Relaxed structures from a DFT study of interstitial O near the interface of amorphous HfO2 on amorphous InGaZnO4

They can include metastable forms and reference structures, such as a clean host or a free molecule. Learned potentials proposed many of the starting structures, and made any amorphous part.

A periodic cell (Ga20Hf40In20O160Zn20), relaxed in r2SCAN:
260
Lattice="11 0 0 0 11 0 0 0 26.3517" pbc="T T T"
O 7.863 1.073 0.036
O 6.025 8.441 0.083
In 1.688 9.377 0.277
O 5.158 0.162 0.438
O 4.365 5.744 0.369
O 3.409 8.312 0.628
Ga 0.866 4.393 0.753
In 9.503 2.225 0.893
O 10.343 5.622 0.852
Zn 5.185 2.089 1.001
O 0.176 7.999 1.173
O 7.604 9.822 1.521
O 7.191 5.494 1.639
Zn 6.949 7.545 1.584
In 4.856 9.628 1.782
In 1.862 1.165 1.893
In 9.671 9.587 1.906
O 0.716 10.375 1.876
O 0.696 2.918 2.005
O 1.81 5.447 2.044
Zn 7.246 0.645 2.058
In 3.622 6.648 2.113
O 3.641 2.296 2.239
Ga 9 5.569 2.219
O 6.628 2.492 2.283
O 8.737 7.493 2.342
Ga 0.671 6.884 2.58
O 9.219 0.954 2.661
O 9.21 3.74 2.669
O 5.306 7.817 2.739
O 3.22 10.597 2.683
Zn 6.201 4.262 2.833
Zn 3.096 3.892 3.121
O 2.017 7.959 3.169
O 4.609 5.106 3.397
O 5.838 10.926 3.394
Ga 1.744 9.779 3.561
Zn 4.223 1.005 3.717
O 10.445 6.003 3.668
Zn 8.145 2.469 3.816
In 0.1 3.918 3.822
O 10.182 9.347 3.975
O 1.232 0.702 4.089
In 10.207 0.425 4.612
O 7.557 5.95 4.564
In 5.671 7.017 4.642
In 8.993 7.638 4.554
O 1.997 4.103 4.691
Ga 6.794 10.359 4.845
O 6.772 3.204 5.01
O 3.615 6.813 5.049
O 7.111 8.595 4.965
O 8.172 0.637 5.235
O 10.252 2.683 5.237
O 2.455 9.725 5.311
O 3.726 1.833 5.393
Ga 7.149 4.744 5.902
In 3.382 4.944 5.954
In 2.067 0.695 6.148
Zn 5.441 2.138 6.062
Ga 2.978 8.168 6.073
O 5.954 0.088 6.33
O 5.49 5.447 6.413
O 9.693 7.613 6.535
O 0.05 10.761 6.493
Zn 0.21 8.848 6.842
O 4.672 8.478 6.857
Ga 10.668 3.154 6.989
O 1.595 7.513 7.029
Ga 7.769 0.989 7.074
O 8.247 4.875 7.369
O 10.986 4.896 7.463
Ga 4.893 10.161 7.529
Ga 9.579 6.166 7.627
O 1.027 2.002 7.674
O 6.478 2.24 7.7
Zn 5.57 6.966 7.686
O 9.23 2.196 7.768
O 3.211 10.865 7.84
O 2.966 4.687 7.982
O 8.555 10.626 8.033
Zn 1.489 6.02 8.313
In 10.478 0.462 8.463
O 7.25 7.234 8.599
In 7.835 3.471 8.906
O 0.709 9.672 8.884
In 7.68 9.156 9.146
O 5.859 10.398 9.053
Zn 1.981 2.438 9.318
O 4.574 6.493 9.284
O 10.091 6.742 9.334
Zn 5.539 1.403 9.45
Ga 4.229 4.55 9.44
Ga 2.454 10.163 9.4
O 3.948 2.689 9.701
O 1.597 7.18 9.937
O 6.144 4.486 10.006
Ga 0.14 8.373 10.139
O 7.248 1.965 10.237
O 3.664 9.034 10.221
O 2.165 0.65 10.444
O 10.175 0.948 10.46
In 6.437 6.577 10.505
O 9.387 9.09 10.501
O 9.014 4 10.638
Ga 3.348 7.186 10.557
Ga 9.705 5.698 10.796
O 1.001 3.106 10.861
O 3.159 5.261 10.978
O 6.655 8.731 11.024
Ga 5.114 9.822 11.184
O 5.25 0.648 11.328
In 8.348 0.598 11.292
Zn 0.614 0.291 11.653
In 3.558 1.686 11.744
Zn 6.999 3.348 11.688
O 8.229 6.428 11.671
O 0.871 9.323 11.698
Ga 1.768 4.383 11.881
O 0.117 5.514 11.932
O 4.848 6.819 12.016
In 10.136 3.069 12.254
In 8.595 8.469 12.344
O 3.455 3.506 12.734
Ga 4.414 5.11 12.664
O 8.134 2.119 12.812
O 4.502 9.457 12.881
O 7.993 10.436 12.921
O 6.202 4.482 13.049
O 10.962 1.367 13.132
Ga 1.004 8.461 13.271
O 2.714 0.81 13.455
O 1.96 6.823 13.456
O 10.329 7.704 13.549
Zn 5.568 8.044 13.522
O 1.002 3.887 13.59
Zn 7.8 5.749 13.642
O 9.387 4.548 13.89
O 7.424 7.691 13.933
Hf 0.124 5.747 14.086
Zn 3.563 10.273 14.296
Hf 1.418 1.988 14.434
Hf 7.562 0.883 14.469
O 4.234 5.499 14.576
O 1.898 8.982 14.842
O 5.756 2.094 14.968
Hf 5.627 4.143 15.178
Zn 8.112 9.029 15.177
Hf 2.972 7.045 15.252
O 4.667 8.136 15.305
O 6.53 10.375 15.371
O 9.079 10.728 15.371
O 8.505 2.255 15.637
O 7.252 5.151 15.613
O 0.878 0.366 15.759
O 2.829 2.62 15.844
O 1.558 5.625 15.76
O 0.071 2.766 15.876
O 10.093 5.99 15.867
Hf 9.161 4.177 16.104
O 4.039 10.686 16.166
Hf 10.049 1.069 16.505
Hf 4.517 1.557 16.564
Hf 5.582 9.219 16.753
Hf 1.141 9.64 16.797
O 7.469 8.219 16.869
O 5.189 3.859 17.082
O 2.303 7.786 17.128
O 10.656 8.2 17.129
Hf 0.507 6.353 17.395
Hf 1.687 3.315 17.45
O 10.818 4.312 17.587
O 5.057 7.419 17.832
O 8.256 4.603 17.865
O 10.424 10.542 17.877
O 5.824 1.377 18.039
Hf 6.74 6.141 18.021
O 9.321 1.984 18.23
Hf 8.972 8.782 18.221
O 3.4 2.284 18.304
O 2.273 10.252 18.266
O 2.023 5.133 18.509
O 0.967 1.945 18.648
O 7.933 10.445 18.637
O 5.08 9.851 18.682
Hf 3.492 8.462 19.02
Hf 5.198 3.198 19.13
O 8.015 7.178 19.143
Hf 9.751 3.808 19.252
O 10.518 6.096 19.278
O 5.785 5.21 19.44
Hf 9.589 0.51 19.624
Hf 2.504 0.827 19.666
O 1.597 7.786 19.697
Hf 6.256 0.222 19.811
O 9.906 8.791 20.032
O 6.817 2.499 20.155
Hf 1.326 5.771 20.344
O 4.517 1.282 20.376
O 8.546 4.803 20.471
O 0.427 0.156 20.585
O 4.214 7.559 20.641
O 2.923 9.922 20.607
O 0.369 4.038 20.682
O 9.608 2.266 20.752
O 4.147 3.85 20.762
Hf 9.216 6.697 20.887
O 8.084 0.193 20.974
Hf 0.72 9.123 21.071
O 2.216 2.005 21.356
O 5.951 9.921 21.491
Hf 4.6 5.714 21.598
Hf 7.528 3.542 21.725
O 0.111 6.987 21.745
O 7.872 7.832 21.837
Hf 0.33 2.27 21.857
O 2.488 5.915 21.966
O 6.471 5.232 22.183
Hf 4.085 2.349 22.297
Hf 4.128 9.249 22.259
Hf 7.89 9.78 22.413
O 2.029 8.684 22.605
O 10.068 9.537 22.585
O 3.977 0.25 22.824
O 8.908 5.605 22.821
O 6.118 2.455 22.857
O 5.035 7.402 23.075
O 4.111 4.314 23.186
O 8.67 2.903 23.282
O 0.566 0.844 23.437
Hf 1.49 6.951 23.441
O 0.371 3.429 23.496
Hf 7.226 6.725 23.524
O 8.498 0.094 24.023
O 7.232 8.749 24.111
O 3.23 2.158 24.277
Hf 9.657 4.447 24.362
Hf 10.387 10.433 24.391
O 6.099 0.318 24.532
O 3.94 9.302 24.48
Hf 7.255 2.026 24.589
O 0.061 6.043 24.595
O 2.931 6.352 24.671
O 5.877 5.847 24.835
Hf 4.096 0.277 24.86
O 0.596 8.649 24.919
Hf 1.166 2.097 24.991
Hf 3.966 4.367 25.159
O 8.482 6.367 25.217
Hf 4.563 7.446 25.273
O 8.217 3.625 25.637
O 5.54 3.081 25.695
Hf 7.268 10.049 25.771
O 10.767 0.838 25.913
O 10.736 3.379 25.922
Hf 10.14 7.295 25.886
O 9.279 9.263 25.916
O 2.234 3.723 26.02
O 2.351 0.443 26.101
Zn 6.84 4.879 26.214

A periodic cell (Ga40Hf80In40O321Zn40, charge +2), relaxed in HSE06:
521
Lattice="11 11 0 -11 11 0 0 0 26.3517" pbc="T T T"
O -3.133 12.069 0.05
O -4.961 8.408 0.122
O 6.045 8.407 0.11
O 7.846 12.046 0.063
In -9.297 9.314 0.243
In 1.71 9.304 0.258
O 4.38 5.716 0.414
O 4.35 16.721 0.441
O -5.825 11.082 0.462
O 5.156 11.084 0.472
Ga 0.864 4.335 0.726
O -7.581 8.281 0.662
O 3.431 8.27 0.654
Ga 0.846 15.327 0.714
In -1.511 2.171 0.887
O -0.626 5.597 0.879
In -1.469 13.14 0.9
O -0.631 16.601 0.87
Zn -5.78 13.025 1.002
Zn 5.221 13.016 1.013
O 0.194 7.964 1.131
O 0.185 18.966 1.116
O -3.351 9.791 1.52
O 7.659 9.781 1.511
Zn -4.032 7.505 1.613
Zn 6.97 7.495 1.595
O -3.823 5.434 1.712
O -3.821 16.423 1.677
In -6.173 9.567 1.813
In 4.83 9.562 1.814
In -1.307 9.549 1.879
O -10.268 10.294 1.85
O 0.737 10.29 1.862
In -9.131 12.04 1.92
In 1.875 12.034 1.913
In -1.304 20.533 1.866
O 0.789 2.862 2.007
O 1.847 5.383 1.97
O 0.754 13.837 1.985
O 1.829 16.365 1.971
Zn -3.738 11.602 2.064
Zn 7.264 11.585 2.08
Ga -2.002 5.518 2.233
In 3.639 6.599 2.18
O -7.36 13.146 2.201
O 3.635 13.146 2.2
Ga -2.009 16.508 2.223
In 3.624 17.604 2.209
O -2.218 7.458 2.309
O -2.225 18.447 2.312
O -4.4 13.423 2.371
O 6.605 13.418 2.369
Ga 0.659 6.773 2.478
Ga 0.64 17.763 2.457
O -1.764 3.676 2.636
O -1.772 14.665 2.632
O -1.75 11.875 2.656
O 9.238 11.901 2.663
O 5.345 7.747 2.773
O -5.663 7.754 2.784
O -7.805 10.442 2.817
O 3.203 10.443 2.821
Zn 2.942 3.774 2.906
Zn 2.936 14.777 2.89
Zn -4.815 15.221 2.908
Zn 6.188 15.21 2.918
O 1.994 7.833 3.117
O 1.974 18.822 3.107
O -5.151 10.846 3.39
O 5.853 10.838 3.406
O 4.495 4.903 3.464
O 4.492 15.885 3.459
O -0.535 5.933 3.633
Ga -9.375 9.61 3.564
Ga 1.636 9.618 3.577
O -0.544 16.924 3.625
Zn -6.767 11.931 3.704
Zn 4.235 11.931 3.707
In 0.104 3.855 3.793
Zn -2.858 13.458 3.84
Zn 8.159 13.453 3.836
In 0.099 14.849 3.784
O -0.703 9.3 3.933
O -0.711 20.296 3.922
O -9.782 11.6 4.092
O 1.227 11.609 4.098
O -3.334 5.996 4.539
In -1.889 7.606 4.519
O -3.342 16.986 4.528
In -1.892 18.598 4.516
O 1.993 4.028 4.594
In -0.801 11.381 4.591
In 10.191 11.372 4.591
O 1.986 15.009 4.582
In -5.211 7.187 4.744
In 5.789 7.179 4.734
Ga -4.156 10.381 4.835
Ga 6.837 10.371 4.86
O 3.676 17.833 4.945
O 3.688 6.854 4.967
O 7.275 8.639 4.987
O -3.719 8.651 4.974
O -4.221 14.282 5.041
O 6.795 14.268 5.041
O -0.78 2.637 5.19
O -2.819 11.673 5.226
O 8.182 11.651 5.247
O -0.777 13.645 5.199
O -8.95 9.419 5.419
O 2.062 9.439 5.435
O -7.252 12.692 5.399
O 3.761 12.698 5.404
In 3.631 4.856 5.549
In 3.635 15.831 5.53
Ga -3.73 4.816 5.892
Ga -3.739 15.824 5.897
Ga -7.996 8.02 6.124
Ga 3.01 8.038 6.145
In -8.975 11.605 6.074
In 2.026 11.627 6.085
Zn -5.56 13.154 6.063
Zn 5.455 13.151 6.072
O -5.359 5.607 6.294
O -5.009 11.086 6.323
O -5.354 16.632 6.317
O 5.995 11.081 6.356
O -1.077 7.505 6.46
O -0.035 10.754 6.493
O -1.074 18.502 6.455
O -0.034 21.745 6.495
O -6.237 8.465 6.701
O 4.75 8.495 6.746
Zn 0.387 8.803 6.746
Zn 0.388 19.798 6.751
Ga -0.339 3.048 6.931
Ga -0.344 14.055 6.943
Ga -3.247 11.977 7.074
Ga 7.758 11.964 7.092
O 0.089 4.761 7.422
O -2.656 4.888 7.395
O 1.824 7.444 7.397
O -2.671 15.918 7.405
O 1.831 18.44 7.397
Ga -6.109 10.134 7.451
Ga 4.874 10.161 7.494
O 3.296 15.492 7.547
O 0.069 15.767 7.457
O 1.023 1.918 7.592
O 3.309 4.521 7.573
Ga -1.223 6.084 7.566
O 1.01 12.921 7.613
Ga -1.231 17.105 7.589
Zn -5.435 6.96 7.708
Zn 5.567 6.992 7.729
O -7.854 10.682 7.668
O 3.137 10.738 7.707
O -4.507 13.243 7.699
O 6.494 13.235 7.723
O -1.78 2.162 7.757
O -1.792 13.175 7.762
Zn 1.756 5.621 8.084
O -2.539 10.602 8.077
O 8.475 10.603 8.106
Zn 1.758 16.608 8.065
In -0.602 11.392 8.427
In 10.418 11.402 8.433
O -3.805 7.275 8.682
O 7.182 7.34 8.724
O 0.599 9.55 8.835
In -3.167 3.436 8.921
In -3.173 14.465 8.916
O 0.6 20.558 8.853
O -5.242 10.386 9.025
Zn 2.107 2.27 9.11
O 5.734 10.425 9.076
Ga 4.25 4.545 9.245
In -3.426 9.183 9.247
Ga -8.603 9.986 9.231
Ga 2.375 9.998 9.245
Zn 2.052 13.244 9.169
Ga 4.207 15.515 9.229
O 4.529 17.408 9.235
O 4.547 6.441 9.275
O -0.728 6.67 9.31
In 7.566 9.237 9.307
O -0.788 17.713 9.337
Zn -5.447 12.369 9.421
Zn 5.541 12.416 9.465
O -6.998 13.691 9.519
O 3.947 13.676 9.557
Ga -0.083 8.324 10.047
O -7.354 8.888 9.996
O 3.657 8.908 9.962
O 6.125 15.441 9.995
O -4.85 15.502 9.997
O 2.418 5.429 10.1
O 2.418 16.369 10.087
Ga -0.104 19.358 10.078
O -8.747 11.487 10.226
O 2.187 11.455 10.304
O 7.259 12.898 10.303
O -3.8 12.979 10.281
O -0.855 0.944 10.408
O -0.907 11.906 10.395
In -4.661 6.573 10.522
In 6.364 6.608 10.548
Ga 3.182 7.16 10.526
Ga 3.168 18.116 10.502
O -1.939 3.963 10.554
O -1.709 9.005 10.586
O -1.984 14.978 10.621
O -1.712 20.091 10.668
Ga -1.348 5.691 10.752
Ga -1.364 16.702 10.786
O 1.429 2.755 10.912
O 1.357 13.733 10.962
O 1.399 18.854 11.029
O 1.409 7.913 11.061
O -4.487 8.759 11.074
Ga -6.063 9.817 11.083
Ga 4.913 9.899 11.06
O 6.524 8.871 11.155
O -5.895 11.641 11.287
O 5.081 11.723 11.334
In 8.418 11.627 11.419
In -2.678 11.679 11.36
Zn 0.647 11.61 11.532
Zn -10.248 11.677 11.485
In -7.526 12.851 11.525
Ga 1.752 4.417 11.588
O -2.811 6.403 11.589
In 3.388 12.829 11.598
Ga 1.714 15.403 11.609
O -2.803 17.462 11.624
Zn 6.734 14.294 11.674
Zn -4.176 14.386 11.689
O -6.442 6.722 11.828
O 0.017 5.192 11.884
O 4.588 6.756 11.879
O 0.023 16.225 11.892
O 3.563 3.932 12.079
O 3.477 14.902 12.163
In -1.132 3.251 12.396
In -2.431 8.438 12.502
In -1.105 14.244 12.461
O 0.508 21.004 12.496
O 0.334 9.978 12.582
In -2.38 19.45 12.6
O 4.171 9.433 12.695
O -6.74 9.401 12.773
Ga 4.471 16.221 12.843
Ga 4.495 5.227 12.881
Ga 1.067 8.349 12.942
O -3.033 13.173 12.89
O 7.952 13.17 12.892
Ga 1.121 19.333 12.902
O -2.867 10.507 13.009
O 6.178 15.504 13.114
O -0.11 1.662 13.157
O 8.488 10.591 13.237
O -0.195 12.564 13.201
O -4.787 15.54 13.155
O -0.601 7.49 13.315
Zn 5.48 8.218 13.325
O -8.258 12.068 13.303
O -0.56 18.54 13.338
O 2.723 12.023 13.399
O 2.035 17.713 13.431
O 1.318 4.015 13.544
O 2.01 6.746 13.463
Zn -5.449 8.273 13.51
Zn -3.245 5.766 13.616
O 1.167 14.926 13.591
Zn -3.245 16.815 13.724
O -3.756 7.609 13.806
O 7.199 7.656 13.817
Zn -0.742 10.722 13.924
Zn 10.455 10.817 13.852
O -1.57 4.593 13.952
O -1.584 15.633 13.963
Hf 0.227 5.752 14.086
Zn -7.705 10.346 14.103
Hf 0.257 16.755 14.104
Zn 3.315 10.28 14.172
Hf 1.546 2.249 14.371
Hf 1.441 13.127 14.445
Hf -3.543 11.982 14.62
O 4.262 5.529 14.704
Hf 7.473 12.113 14.67
O 4.271 16.563 14.665
O 1.898 19.857 14.736
O 1.816 8.87 14.801
O 4.606 8.283 15.132
O -5.274 13.275 15.058
O 5.789 13.349 15.108
Hf 2.971 7.134 15.269
O -6.261 8.234 15.343
Hf 3.017 18.151 15.25
O -1.999 10.883 15.389
Hf -5.317 15.252 15.399
Hf 5.656 15.313 15.406
O 6.103 10.908 15.534
O -10.476 11.201 15.481
O -3.634 5.182 15.584
O 0.738 11.322 15.578
O -2.288 2.308 15.722
O -4.909 10.847 15.72
O -2.502 13.346 15.694
O -3.62 16.174 15.671
O 8.766 9.53 15.833
O 2.913 13.619 15.832
O -7.993 13.711 15.796
O 1.676 16.673 15.811
O 0.323 2.822 15.882
O 1.643 5.652 15.853
O -0.796 6.03 15.877
O 8.725 10.941 15.922
O 0.129 13.79 15.927
O -0.77 17.045 15.887
O -7.694 10.807 16.014
O 3.619 10.622 16.128
Hf -1.745 15.257 16.14
Hf -1.835 4.327 16.155
O 7.727 8.871 16.541
Hf -6.448 12.285 16.483
Hf 4.541 12.337 16.5
Hf 5.583 9.204 16.602
Hf -0.964 12.149 16.578
Hf -9.613 9.702 16.667
Hf 1.255 9.692 16.736
Hf -0.711 1.278 16.825
Hf -5.139 9.052 16.798
O -3.467 8.063 16.935
O 2.448 18.844 17.129
O 2.505 7.901 17.186
O -0.187 8.234 17.169
O -0.112 19.282 17.178
O -5.589 15.2 17.341
O 5.395 15.274 17.342
Hf 1.806 3.39 17.386
O 5.738 7.339 17.378
Hf 0.625 17.41 17.437
Hf 0.555 6.362 17.455
Hf 1.771 14.377 17.459
O -0.166 4.301 17.62
O -0.099 15.352 17.614
O -0.567 10.576 17.836
O -2.721 4.671 17.92
O -5.897 7.404 17.917
O -2.639 15.512 17.9
O 10.452 10.615 17.977
O 5.799 12.401 18.034
O -5.22 12.439 18.051
Hf -4.287 6.121 18.235
Hf -1.977 8.765 18.162
Hf -4.201 16.892 18.177
Hf -1.848 19.864 18.175
O 0.962 1.812 18.262
O -8.705 10.226 18.327
O 2.191 10.345 18.341
O -1.651 12.973 18.291
O -7.611 13.309 18.287
O 3.453 13.302 18.252
O -1.714 2.024 18.412
O 2.049 5.184 18.538
O 5.052 9.781 18.515
O -5.898 9.891 18.544
O 2.109 16.148 18.548
O -3.078 10.404 18.58
O 1.011 13.044 18.67
O 7.97 10.425 18.782
O -2.823 18.209 18.938
Hf -7.46 8.485 19.022
Hf 3.361 8.64 19.122
O -2.924 7.214 19.236
Hf -5.853 14.172 19.182
Hf 5.184 14.2 19.18
Hf -1.23 3.858 19.325
O -0.476 6.088 19.324
Hf -1.159 14.793 19.283
O -0.398 17.094 19.3
Hf -1.401 11.446 19.649
O -5.215 5.277 19.731
O 1.537 7.814 19.713
Hf -8.495 11.807 19.653
Hf 2.497 11.909 19.681
O -5.268 16.265 19.688
O 1.658 18.762 19.692
Hf -4.732 11.235 19.771
Hf 6.264 11.205 19.807
Hf 9.546 11.496 19.766
O -1.086 8.925 20.012
O -1.031 19.82 20.032
O -4.212 13.489 20.172
O 6.799 13.486 20.166
Hf 1.34 5.792 20.383
O -6.501 12.247 20.354
O 4.503 12.268 20.363
O -2.447 15.822 20.424
Hf 1.374 16.758 20.382
O -2.457 4.809 20.537
O 0.436 4.003 20.643
O 4.187 7.573 20.584
O -8.06 9.93 20.617
O 2.917 9.963 20.632
O -10.542 11.201 20.586
O 0.43 11.196 20.619
O -6.757 7.596 20.679
O 0.396 15.038 20.74
O -1.377 13.25 20.757
O -6.896 14.806 20.804
O 4.131 14.812 20.805
Hf -1.742 17.727 20.826
O -1.379 2.292 20.855
Hf -1.788 6.698 20.947
O -2.931 11.17 20.947
Hf 0.79 20.118 21.044
Hf 0.668 9.154 21.118
O 8.015 11.26 21.082
O -8.771 12.985 21.338
O 5.936 9.877 21.426
O 2.216 12.997 21.405
O -5.045 9.916 21.459
Hf 4.623 5.7 21.59
Hf 4.651 16.703 21.628
Hf -3.45 14.548 21.716
O 0.143 18.007 21.737
Hf -3.484 3.501 21.762
O 0.119 6.999 21.767
O -3.113 18.808 21.809
Hf 0.364 2.258 21.899
O -3.132 7.824 21.89
Hf 0.319 13.242 21.889
O 2.503 5.921 21.988
O 2.531 16.923 21.995
O -4.525 16.189 22.246
O -4.509 5.178 22.307
Hf -6.848 9.209 22.266
Hf 4.141 9.209 22.281
Hf -6.904 13.319 22.319
Hf 4.085 13.32 22.338
Hf -3.149 9.774 22.418
Hf 7.875 9.751 22.427
O 2.045 8.672 22.599
O -0.941 9.531 22.587
O 2.053 19.677 22.6
O -0.961 20.562 22.562
O -6.996 11.214 22.839
O 4.008 11.204 22.845
O -2.077 16.571 22.787
O -2.068 5.627 22.869
O -4.857 13.436 22.855
O 6.118 13.413 22.877
O 5.046 7.368 23.043
O -5.93 7.371 23.1
O 4.117 4.277 23.206
O -2.303 13.871 23.248
O 4.118 15.274 23.227
O -2.363 2.91 23.337
O 0.572 0.824 23.45
O 0.367 3.408 23.528
Hf 1.508 6.951 23.47
O 0.559 11.81 23.455
O 0.382 14.387 23.531
Hf -3.762 17.686 23.507
Hf 1.513 17.947 23.455
Hf -3.777 6.705 23.574
O -2.511 11.091 24.02
O -3.774 8.75 24.133
O 7.208 8.722 24.1
O 8.48 11.058 24.052
O -7.777 13.103 24.281
O 3.227 13.088 24.299
Hf -1.347 15.423 24.335
Hf -1.352 4.428 24.395
Hf -0.63 10.41 24.406
Hf 10.374 10.409 24.383
O 3.957 9.248 24.486
O -7.051 9.26 24.496
O 0.073 6.02 24.61
O -4.903 11.311 24.562
O 6.092 11.3 24.575
Hf -3.722 13.003 24.566
Hf 7.232 13.014 24.629
O 0.078 17.009 24.578
O 2.945 6.34 24.697
O 2.94 17.339 24.702
O -5.13 5.836 24.905
O 0.598 8.623 24.905
Hf -6.9 11.235 24.867
Hf 4.096 11.223 24.879
O -5.113 16.849 24.858
O 0.601 19.62 24.889
Hf 1.172 2.052 25.012
Hf 1.171 13.055 25
Hf 3.968 4.352 25.169
Hf 3.97 15.364 25.191
O -2.497 17.326 25.186
O -2.519 6.314 25.264
Hf -6.436 7.425 25.332
Hf 4.586 7.415 25.309
O -2.812 14.62 25.569
O -2.78 3.591 25.689
O -5.474 14.068 25.728
O 5.537 14.059 25.73
Hf -3.749 10.03 25.794
Hf 7.27 10.015 25.779
O -0.239 0.797 25.917
O -0.274 3.328 25.942
Hf -0.862 7.272 25.881
O -1.718 9.235 25.901
O -0.224 11.79 25.927
O -0.299 14.326 25.93
Hf -0.857 18.262 25.851
O -1.715 20.217 25.88
O 2.233 3.687 25.995
O 2.227 14.686 25.994
O -8.647 11.378 26.111
O 2.354 11.357 26.116
Zn -4.192 15.82 26.236
Zn -4.158 4.846 26.266
